Simulation summary

W2SSe2Te (space group Cm), sheet, 1 monolayer
functional: GLLB-SC
orientationally averaged effective hole mass (harmonic average): 0.474 m_0

In2SeS (space group R3m), sheet, 4 layers
functional: rVV10
orientationally averaged effective hole mass (harmonic average): 2.302 m_0

Tl2SrPbI6 (space group C2/m)
functional: DFT (PBEsol)
orientationally averaged effective hole mass (harmonic average): 1.217 m_0
mixing energy relative to TlPbI3 and TlSrI3 in the Cmcm structure: 1.296 meV per atom

Cs2TiBrICl4 (space group I4mm)
functional: optB88-vdW
orientationally averaged effective hole mass (harmonic average): 0.943 m_0
mixing energy relative to Cs2TiBrI5 and Cs2TiBrCl5 in the I4mm structure: 7.600 meV per atom

Sn2PbO4 (space group P42/mbc)
functional: DFT (PBEsol)
remark: doubtful: the gap is so narrow that the bands may be inverted
orientationally averaged effective hole mass (harmonic average): 0.902 m_0

WMo3Te4SSe3 (space group Pm)
functional: r2SCAN+rVV10
orientationally averaged effective hole mass (harmonic average): 1.325 m_0
mixing energy relative to WMo3S5Se3 and WMo3Te5Se3 in the Pm structure: 9.137 meV per atom

SnZnTe2 (space group R3m), sheet, 1 layer
functional: rev-vdW-DF2
orientationally averaged effective hole mass (harmonic average): 0.181 m_0

Hf2ZrTiS8 (space group C2/m), sheet, 1 monolayer
functional: DFT-LDA
orientationally averaged effective hole mass (harmonic average): 0.193 m_0

In2Al3PAs4 (space group Imm2)
functional: DFT (PBEsol)
orientationally averaged effective hole mass (harmonic average): 0.168 m_0
Hill shear modulus: 34.59 GPa
Hill Young's modulus E_H: 88.77 GPa

BiSbTe3 (space group C2/m), sheet, N = 2 layers
functional: PBE+D3(BJ)
orientationally averaged effective hole mass (harmonic average): 0.198 m_0

BaSrScTaO6 (space group F-43m)
functional: PW91
remark: doubtful
orientationally averaged effective hole mass (harmonic average): 1.325 m_0

Cu3AgO2 (space group R-3m)
functional: r2SCAN meta-GGA
orientationally averaged effective hole mass (harmonic average): 0.557 m_0
Hill shear modulus: 9.38 GPa
Hill Young's modulus E_H: 27.14 GPa
ω_max(Γ) of the simulation cell: 638.6 1/cm
Voigt-Reuss-Hill Poisson ratio ν_VRH: 0.447
longitudinal sound speed in the polycrystalline material: 3.869 km/s

Zn5S2Se2Te (space group Imm2)
functional: DFT (PBEsol)
remark: doubtful
orientationally averaged effective hole mass (harmonic average): 0.275 m_0

Sn2PtSSe5 (space group Cm), sheet, N = 2 layers
functional: r2SCAN+D3(BJ)
remark: doubtful
orientationally averaged effective hole mass (harmonic average): 1.574 m_0

KNaTaNbO6 (space group Pmmm)
functional: revPBE
remark: doubtful
orientationally averaged effective hole mass (harmonic average): 1.602 m_0

Sc3In2N5 (space group Immm)
functional: DFT (PBEsol)
orientationally averaged effective hole mass (harmonic average): 0.439 m_0
Hill shear modulus: 122.0 GPa
Hill Young's modulus E_H: 303.9 GPa
Voigt-Reuss-Hill Poisson ratio ν_VRH: 0.246
longitudinal sound speed in the polycrystalline material: 7.678 km/s

Ge2SSe (space group P21/m), sheet, 2 layers
functional: rev-vdW-DF2
orientationally averaged effective hole mass (harmonic average): 0.315 m_0

ZrTiN2Cl2 (space group P2/m)
functional: DFT-LDA
orientationally averaged effective hole mass (harmonic average): 0.780 m_0

Cr2ICl2Br3, sheet
functional: MS2
orientationally averaged effective hole mass (harmonic average): 5.613 m_0
maximum site-projected spin moment: 2.743 μ_B

3R-molybdenum disulfide (space group R3m), sheet, 1 monolayer
functional: r2SCAN+D3(BJ)-ATM
orientationally averaged effective hole mass (harmonic average): 2.826 m_0

Cs2O6BrCl (space group Cm)
functional: DFT (PBEsol)
orientationally averaged effective hole mass (harmonic average): 2.463 m_0
Hill shear modulus: 9.54 GPa
Hill Young's modulus E_H: 24.15 GPa

ScAl2InN4 (space group Pmmm)
functional: r2SCAN meta-GGA
remark: doubtful
orientationally averaged effective hole mass (harmonic average): 0.528 m_0

AlNbAs2Br2 (space group Pm)
functional: optB88-vdW
orientationally averaged effective hole mass (harmonic average): 0.702 m_0

YScInN3 (space group P3m1)
functional: r2SCAN meta-GGA
remark: doubtful
orientationally averaged effective hole mass (harmonic average): 0.437 m_0